{"formula": "PrCuO₂", "sg": "R3̄m", "xc": "r2SCANh", "remark": "4f levels left out", "calculated band gap [eV]": 3.5}
{"formula": "ordered MgSn₀.₅Ge₀.₅N₂", "sg": "Pmn2₁", "xc": "DD-r2SCANH with spin-orbit coupling", "calculated band gap [eV]": 3.3}